Computed values

Crystal	Space group	System	Method	E(ε) − E(0) [meV/atom]	Average in-plane normal stress (+ tensile, − compressive) [GPa]
ordered Ga0.8Al0.2P0.4As0.6	R3m, no. 160	(0001) in-plane biaxial strain of +1.5%	PBEsol	5.109	2.458